Simulation summary

When VTeS (space group C2/m) is calculated with r2SCAN+rVV10, the average volume per atom is 21.7 Å3/atom.

We ran r2SCAN meta-GGA on CoNa6Br8 (space group Fm-3m) and found that its average volume per atom is 27.2 Å3/atom.